(NH4)2ReCl6 (Fm-3m): theory against experiment

### Formation energy
| source | value | notes |
|---|---|---|
| r2SCAN+rVV10 | -0.814 eV/atom | calculated |
| expt. | -1036 kJ/mol, or -0.6316 eV/atom | formation enthalpy |